At the transition-state theory on rev-vdW-DF2//r2SCAN+rVV10 level, tetrakis(dimethylamido)hafnium adsorbed on a full inhibitor layer of butanoic acid (bound by nPrCOOH + OH* → C4H7O2* + H2O; 5.0 per nm²), less one molecule per cell, on amorphous HfO₂ with 6.7×10¹⁴ OH/cm² (1.19 nm² cell, gas at 10 Pa) (remark: not checked against measurements; one patch of a glass that a learned potential made; with estimated vibrations) shows a log10 θeq of the intact molecule at 250 °C, neglecting reactions of -9.2.
According to transition-state theory on optB88-vdW//r2SCAN+rVV10, the reaction Hf(MeCp)2Me(OMe) → Hf(MeCp)2(OMe)* + Me* (Hf(MeCp)2Me(OMe) = methoxo(methyl)bis(methylcyclopentadienyl)hafnium) at a full inhibitor layer of aniline (bound by aniline → C6H6N* + ½ H2; 2.7 per nm²), less one molecule per cell, on bare W(110) surface (1.48 nm² cell, gas at 10 Pa) (remark: not checked against measurements; a lower path may exist; a product has no bond to the surface, and might desorb; an unconfirmed saddle; the product can fall back, so it assumes a further step that takes 1 s; with estimated vibrations) has a log10 of the net rate per site in s⁻¹ at 150 °C, ignoring competing reactions of -7.4, a log10 of the net rate per site in s⁻¹ at 250 °C, ignoring competing reactions of -9.2 and a log10 of the net rate per site in s⁻¹ at 350 °C, ignoring competing reactions of -10.5.
According to transition-state theory on rev-vdW-DF2//r2SCAN+rVV10, bis(ethylbenzene)molybdenum adsorbed on α-cristobalite SiO2(101) with 4.9 single silanols per nm² (1.63 nm² cell) (remark: not checked against measurements) has an Ea(molecular desorption, 250 °C) in the Arrhenius rate law of 0.74 eV, a log10 k_des (k_des in s⁻¹) for desorption of the intact molecule at 150 °C of 9.1, a log10 k_des (k_des in s⁻¹) for desorption of the intact molecule at 250 °C of 10.8, a log10 k_des (k_des in s⁻¹) for desorption of the intact molecule at 350 °C of 12.0 and a log10 k_des (k_des in s⁻¹) for desorption of the intact molecule at 450 °C of 12.7.
According to transition-state theory on rev-vdW-DF2//r2SCAN+rVV10, the reaction Ru(EtCp)2 → C14H17Ru* + H* (by C-H scission; Ru(EtCp)2 = bis(ethylcyclopentadienyl)ruthenium) at a full inhibitor layer of butanethiol (bound by BuSH → C4H9S* + ½ H2; 5.9 per nm²), less one molecule per cell, on bare Cu(100) surface (1.01 nm² cell, gas at 10 Pa) (remark: not checked against measurements; a higher saddle may lie on the way; a surface atom is drawn up, over an unknown barrier; the reference layer relaxed to a lower form; with estimated vibrations) has a lg(k_rev/s⁻¹), T = 250 °C of 4.7.
At the transition-state theory on rev-vdW-DF2//r2SCAN+rVV10 level, the reaction [C4H9S]* + MoO2(acac)2 → acac* + [C4H9S]MoO2(acac) (MoO2(acac)2 = bis(acetylacetonato)dioxomolybdenum) at a full inhibitor layer of butanethiol (bound by BuSH → C4H9S* + ½ H2; 5.6 per nm²), less one molecule per cell, on bare TiN(100) (1.78 nm² cell, gas at 10 Pa) (remark: not checked against measurements; a higher saddle may lie on the way; a structure isn't fully relaxed; from a constrained structure, not a true saddle; its electronic state is in doubt; other bonds change too; the reference layer relaxed to a lower form; with estimated vibrations) shows a log10 of the net rate per site in s⁻¹ at 150 °C, ignoring competing reactions of -41.5, a log10 of the net rate per site in s⁻¹ at 250 °C, ignoring competing reactions of -34.4 and a log10 of the net rate per site in s⁻¹ at 350 °C, ignoring competing reactions of -29.6.
According to transition-state theory on ωB97M-V//r2SCAN+rVV10, the reaction butanal → butanal* (bound by its C and its O, with one of the surface's OH pulled off it and onto the C in the product's settled form) on amorphous Al₂O₃ with 7.2×10¹⁴ OH/cm² (1.11 nm² cell, gas at 10 Pa) (remark: r2SCAN+rVV10 missed its lab check on sticking probabilities; includes a surface proton's move; one patch of a glass that a learned potential made; the slab has a lower form) has an Arrhenius activation energy at 250 °C, relative to the adsorbed state of 1.55 eV, a log10 of the rate constant from the adsorbed state in s⁻¹ at 250 °C of -3.3 and a lg(rf / s⁻¹) per site, reverse reaction excluded, T = 250 °C of -6.4.
At the transition-state theory on optB88-vdW//r2SCAN+rVV10 level, the reaction SiH2(NEt2)2 → SiH(NEt2)2* + H* (SiH2(NEt2)2 = bis(diethylamino)silane) at a full inhibitor layer of butanethiol (bound by BuSH → C4H9S* + ½ H2; 5.7 per nm²), less one molecule per cell, on bare Ru(0001) (1.57 nm² cell, gas at 10 Pa) (remark: not checked against measurements; an unconfirmed saddle; assumes that the H is carried off; with estimated vibrations) shows a log10 of the net rate per site in s⁻¹ at 150 °C, ignoring competing reactions of -12.1, a log10 of the net rate per site in s⁻¹ at 250 °C, ignoring competing reactions of -10.5 and a log10 of the net rate per site in s⁻¹ at 350 °C, ignoring competing reactions of -9.3.
According to optB88-vdW//r2SCAN+rVV10, the reaction MoF6 → MoF4* + F* + F* at a full inhibitor layer of aniline (bound by aniline → C6H6N* + ½ H2; 2.6 per nm²) on bare Mo(110) (1.54 nm² cell) (remark: not checked against measurements; the adsorbed precursor is ionized, so this holds only at about one per cell; the inhibitors move aside, over an unknown barrier) has an activation energy from the adsorbed state of 0.97 eV.